Simulation summary

compound, symmetry, system, functional, mean nearest-neighbour (NN) spacing [Å], distance between the top and bottom atomic planes of the slab [Å], minimum distance between any two atoms [Å]
orthorhombic SrWO4(110) surface, "Cmc21, orthorhombic", 11.2 Å film, PBEsol, 1.921, 10.89, 1.762
tetragonal LaYGa2(110) surface, "P4/mmm, tetragonal", 15.3 Å film, r2SCAN, 3.107, 13.27, 3.044